Computed values

Task: estimate the rev-vdW-DF2 result for an ordered monolayer of the alcohol C8H18O (R-OH → RO* + ½ H2, R = octyl) on Au(111) (clean surface) (3.92 molecules per nm², 2 per cell) (remark: this kind of calculation missed its lab check; such changes were mostly too negative; without the herringbone reconstruction).
Answer: work function difference (coated minus uncoated) -0.77 eV

Task: estimate the RPBE on r2SCAN geometries result for vacancy-mediated migration of cadmium in molybdenum phosphide in P-6m2, #187 (on P's site, paired with a vacancy of P) (remark: not checked against measurements).
Answer: solute–vacancy binding enthalpy at 0 K (positive when the pair is bound) 0.07 eV

Q: What does r2SCAN on r2SCAN+rVV10 geometries give for a Cl atom (in Cl3HOW; bonded to W; one of 3 alike) of the adsorbed product of the step O-WCl4* + H2O → O-WCl3(OH)* + HCl (earlier: WCl5 binds at O-H and loses Cl as HCl) on hydroxylated α-Al2O3(0001), with 15.3 bridging OH per nm² (coverage 0.73 per nm²) (remark: the product may have lower forms)?
A: The ground-state partial charge on Cl from Bader analysis is -0.55 e, the Bader charge of Cl with the core hole (hole charge included) is 0.07 e, the Bader electron gain ΔN of the adsorbate in response to core ionization (overestimates the transferred charge) is 0.23 and the spread of the Cl 2p3/2 initial-state shifts across like atoms (highest minus lowest) is 0.19 eV.

Task: estimate the r2SCAN with HSE06 band edges result for a substitutional antimony impurity at the aluminum site in ordered In$_{0.25}$Al$_{0.75}$P in P-43m, #215 (an ordered alloy).
Answer: highest stable charge state 2 e

Q: What does r2SCAN ΔSCF give for an added Y atom (bonded to 7 O at 2.16 to 2.69 Å; 2.9 Å into the orthorhombic Hf0.5Zr0.5O2 from the electrode's outer plane that the polarization points towards) at Y on Hf's site (2.9 Å into the orthorhombic Hf0.5Zr0.5O2 from the electrode's outer plane that the polarization points towards) in a stack of orthorhombic Hf$_{0.5}$Zr$_{0.5}$O$_{2}$ thin film between (111)-oriented TiN electrodes, with 5.6 additional oxygen atoms per square nanometer (remark: atoms' shifts narrowly missed their lab check; one small model of the interface; the oxide has a head-to-head domain wall; a final state screened by an electron from the metal, up to 1 eV under the poorly screened one; the oxide's binding energies are probably too high)?
A: The E$_{B}$^F(Y 3d, solid) − E$_{B}$^V(Y 3d, YF$_{3}$ gas) is -8.15 eV.

Q: What does DD-r2SCAN give for a substitutional tin impurity at the lanthanum site in hexagonal lanthanum oxide in P-3m1, #164 (net spin 1 μB at charge 0 and 0 μB at charge -1) (remark: one charge is never the lowest (negative U); the host also self-traps holes; such barriers missed their lab check, and real ones can be far lower)?
A: The height of the crossing point above the initial-state minimum in the configuration coordinate diagram, hole capture at q = -1 is 0.99 eV and the ΔE$_{b}$ for h⁺ capture (Marcus), initial charge state -1 is 0.71 eV.

Q: What does rev-vdW-DF2//r2SCAN+rVV10 give for the reaction Ga* + 3 F* + HBr(g) → Ga vacancy + GaF2Br(g) + HF(g) at a top Ga atom (originally bonded to 6 F) on GaF3(01-12) at its sixfold site (2.01 nm² cell) (remark: r2SCAN+rVV10 missed its lab check on which materials etch)?
A: The energy change of the overall reaction per etched atom is 3.07 eV.

Task: estimate the PBEsol on HSE06 geometries result for platinum on a lattice site paired with tin on a lattice site in silicon (charge -1, spin 1/2, about C1 symmetry, nucleus: Pt with 3 Si at 2.31 Å and 1 Sn at 2.56 Å, part of the defect and with the most spin) (remark: transition-metal guests' couplings missed their lab check; not a gapped ground state in this method; sensitive to the k-mesh; rough, as it's sensitive to the k-mesh; the orbital term is left out, and may be large).
Answer: axial hyperfine parameter b for platinum-195 (defined by A∥ = a + 2b) 116 MHz

Q: What does rev-vdW-DF2 give for SiH$_{3}$N(CH$_{3}$)$_{2}$ adsorbed on Si-terminated IrSi(011) (b < a < c) precovered with 7.6 Si nm⁻² (1.57 nm² cell) (remark: this method missed its lab check on clean surfaces)?
A: The E$_{ads}$ (negative if bound) is -0.98 eV.

Q: What does ωB97M-V//ωB97X-D3(BJ) give for the product complex of the gas-phase ligand exchange Cu(iPr-amd) + SiH2I2 → CuI + SiH2IN(C(CH3)(NCH(CH3)2))(CH(CH3)2) (singlet; iPr-amd: N,N'-diisopropylacetamidinate) (remark: not checked against measurements)?
A: The H − H(separated reactants) at 298 K is -272.9 kJ mol⁻¹.

Task: estimate the PBEsol on HSE06 geometries result for an N vacancy (charge -1; 6.2 Å into the GaN from the interface at the N face (000-1) of GaN; nearest its centre are Ga at 1.8 Å, Ga at 1.8 Å and Ga at 1.8 Å) in a stack of commensurately strained Al$_{0.25}$Ga$_{0.75}$N on (0001) GaN (remark: atoms' shifts narrowly missed their lab check; one small model of the interface; the alloy is an ordered stand-in).
Answer: initial-state N 1s binding energy shift due to the defect, for a single atom 3.4 Å from the defect centre -0.60 eV

Q: What does DFT-r2SCAN give for an O atom (neighbours Zn at 1.98 Å (which has 4 O), In at 2.12 Å (5 O), In at 2.21 Å (4 O); 3.75 Å from the defect) at an O vacancy holding one H (charge -1; as H on metal; the missing O was bonded to 3 In and 1 Zn; nearest metals In at 2.2 Å, In at 2.2 Å, Zn at 2.3 Å, In at 2.3 Å and In at 3.1 Å) in a-InZnO (In:Zn = 1:2) (remark: such values missed their lab check; a learned potential made the glass; it may ionize in a larger cell; metals trap two of the electrons, and in HSE06 such forms are almost never as stable as charge +1; the sign means little, as η is near 1)?
A: The ¹⁷O C_Q is 4.34 MHz and the asymmetry η$_{Q}$ of the quadrupole coupling tensor is 0.71.

Task: estimate the DFT-HSE06 result for a substitutional gallium impurity at the zinc site paired with a missing oxygen atom in zinc oxide (net spin 1 μB at charge +2 and 0 μB at charge +1) (remark: one charge is never the lowest (negative U); the pair isn't bound at some charges).
Answer: transition level ε(2+/1+) measured from the VBM 0.82 eV and transition level ε(2+/1+) measured down from the CBM 1.72 eV

Task: estimate the DFT-r2SCAN result for S on O's site next to interstitial H in β-Ga2O3 in C2/m (on the O site with 3 Ga neighbours at a mean 1.91 Å, net spin 1 μB at charge +2 and 0 μB at charge +1) (remark: one charge is never the lowest (negative U); the pair isn't bound at some charges; such values missed their lab check).
Answer: accepting-mode phonon energy ħΩ for charge state +2, along the +2/+1 configuration coordinate 25 meV, reorganisation energy λ for q = +1, starting at the q = +2 equilibrium geometry 0.87 eV, Huang–Rhys factor for lattice relaxation after the charge-state change +2 → +1, evaluated in charge state +1 23, accepting-mode phonon energy ħΩ for charge state +1, along the +2/+1 configuration coordinate 29 meV and emission bandwidth at 0 K for electron capture by a center of charge +2 0.48 eV

Task: estimate the HSE06 on r2SCAN geometries result for an In atom (neighbours O at 2.09, 2.09, 2.18, 2.26, 2.28 and 2.32 Å; nearest metal Ga at 3.03 Å; 2.67 Å from the defect) at an O vacancy (charge +2; the missing O was bonded to 2 In and 2 Ga; nearest metals Ga at 2.0 Å, Ga at 2.1 Å, In at 2.6 Å, In at 2.7 Å and In at 3.6 Å) in a-InGaO (In:Ga = 3:1) (remark: such values missed their lab check, which had only other elements; a learned potential made the glass).
Answer: ¹¹⁵In nuclear quadrupole coupling constant (C_Q) -262 MHz and asymmetry η$_{Q}$ of the quadrupole coupling tensor 0.56

Q: What does r2SCAN on r2SCAN+rVV10 geometries give for a surface O atom (bonded to N of the adsorbate; 2.6 Å above the adsorbate-free surface's top heavy atom) beside reacted NF3 (split into NO (with O from the slab, with no bond to the surface) and 3 × F (on Cu)) on bare Cu$_{2}$O (111) substrate (coverage 0.81 per nm²) (remark: another termination may be more stable; the surface is metastable, as it has a lower form; includes a rearrangement of the slab; other products may be lower)?
A: The ground-state partial charge on O from Bader analysis is -0.55 e.

Task: estimate the r2SCAN molecular dynamics result for a knocked-on nitrogen atom in gallium nitride in P6$_{3}$mc, #186 (wurtzite structure, bonded to 4 Ga, 192-atom cell at 0 K, kicked along [0.45 -1 0.55 0.56], 32° from pointing at a bonded neighbour, on a line that passes 1.0 Å from the Ga atom 1.6 Å ahead, one trajectory after a recoil of 15.7 eV).
Answer: time to peak potential energy 90.7 fs, PKA displacement at the potential energy maximum 1.98 angstrom, closest approach between any two gallium atoms in the cell 2.48 angstrom, minimum Ga–N pair separation r$_{min}$ attained in the simulation box 1.39 angstrom and closest approach between any two nitrogen atoms in the cell 1.30 angstrom

Q: What does r2SCAN+rVV10 give for the band of the rock of CH3 bonded to Ga (the 2nd highest in wavenumber of 3 such; 2 modes per cell) at the reacting site after the step GaMe3 → GaMe2* + Me* on bare Ir(111) (1.0 nm² cell) (remark: not checked against measurements; the product may have lower forms)?
A: The IR intensity per cell with the field normal to the surface is 0.1 km/mol.

Task: estimate the r2SCAN+rVV10 result for the band of the O-H stretch of hydrogen-bonded OH bonded to Si (the 3rd highest in wavenumber of 3 such; one mode per cell) at the reacting site after the step O-H* + Hf(NMe2)4 → O-Hf(NMe2)3* + HNMe2 on 4H-SiC(0001) surface with each topmost Si atom terminated by one OH group (1.0 nm² cell) (remark: an idealized termination; the product may have lower forms).
Answer: ν̃_harm 2372 cm-1 and harmonic frequency with H replaced by D 1752 cm-1

Task: estimate the DD-RSH-CAM result for interstitial Fe in Al8SbAs7 in F-43m (an ordered alloy) (remark: a lower state may be missing; less sure for a partly filled d or f shell; this method missed its lab check).
Answer: transition level ε(2+/1+) measured from the VBM 0.78 eV and transition level ε(2+/1+) measured down from the CBM 1.00 eV

Task: estimate the DFT-HSE06 result for a substitutional antimony impurity at the boron site in cubic boron arsenide in F-43m, #216 (net spin 1 μB at charge +1 and 0 μB at charge 0) (remark: such energies were too low in their lab check).
Answer: vertical optical emission energy, conduction band to defect, charge +1 before capture 0.36 eV, E$_{abs}$ for electron photoemission to the conduction band from q = 0 (vertical) 0.76 eV, vertical emission energy for radiative capture of a hole by the defect in charge state 0 1.06 eV and Franck-Condon photoionization energy for hole release from charge +1 1.47 eV

Task: estimate the G₀W₀@r2SCAN + r2SCAN relaxation energies result for a substitutional lithium impurity at the tantalum site in anosovite-type tantalum(V) nitride (on the 4c site with 6 N neighbours at a mean 2.08 Å) (remark: a charge may not be stable; not converged with the cell's size; not checked against measurements).
Answer: transition level ε(2+/1+) measured from the VBM 0.85 eV

Q: What does RPBE on r2SCAN+rVV10 geometries give for a shorted capacitor of wurtzite AlN (0001) between Pt(111) electrodes (8 cation planes thick, fcc Pt strained to fit the film, abrupt single-domain model, with 1/3 N removed for each outermost cation at its top interface, polarized away from the top interface) (remark: not checked against measurements; an electrode reconstructed; an electrode reconstructed in the reference capacitor; includes any change in the interface's reconstruction)?
A: The energy change from the stoichiometric interface (relative to N2 at 0 K, uncorrected) is 0.86 eV per N removed.

Q: What does LAK with a full core hole on r2SCAN geometries give for an O atom (of a hydroxyl; neighbours In at 2.22 Å (which has 5 O), In at 2.23 Å (5 O), In at 2.23 Å (6 O); H at 1.019 Å; 1.02 Å from the defect) at interstitial H (charge +1; as a hydroxyl; nearest metals Ga at 2.4 Å, In at 2.6 Å, In at 2.6 Å, In at 2.7 Å and In at 2.9 Å) in a-InGaO (In:Ga = 1:1) (1 eV broadening, energy scale calibrated to ZnO's measured peak) (remark: such values missed their lab check; a learned potential made the glass)?
A: The E$_{onset}$ (O K-edge, σ = 0.25 Mb) is 533.03 eV, the center of mass of the O K-edge XAS spectrum between 528 and 548 eV is 539.63 eV, the O K-edge XANES peak energy (peak 1 of 4) is 534.0 eV, the E$_{peak}$ (O K-edge XAS, 2nd of 4 peaks) is 538.3 eV, the hν at O K-edge XAS peak 3 of 4 is 540.0 eV and the O K-edge XANES peak energy (peak 4 of 4) is 546.2 eV.